Calculated properties

With GGA-PBEsol, we obtain for Zn2SbI (P-6m2) (at 0.5 GPa) (remark: without LO-TO splitting) a highest Γ-point phonon frequency of 144 cm^-1. With r²SCAN, we obtain for TaBiSn2O6 (No. 25) (on the lattice of Pb2BiTaO6) a theoretical band gap Eg of 1.88 eV. Calculations on ordered Zr0.25Ti0.75O2 (No. 3) (at 15 GPa) with r²SCAN (remark: without LO-TO splitting) yield a highest Γ-point phonon frequency of 826 cm^-1. Calculations on Sn2GeS3 (No. 164) with MACE-MPA-0 (machine-learned potential) yield an atomic volume of 23.4 Å³ per atom.